Formula, Symmetry, Method, Remark, Formation energy [eV per atom]
Sc₄Zr₂Bi₂ON, "I4/mmm, No. 139", optB86b-vdW, -, -1.19
SrPbSO₆, "P312, No. 149", hybrid DFT (HSE06), doubtful: it includes the strain energy of another functional's geometry, -1.29
YVB₄, "P6/mmm, No. 191", RPA@r²SCAN, -, -0.69
MgYAuAg, "F4̄3m, No. 216", DFT (LDA), -, -0.59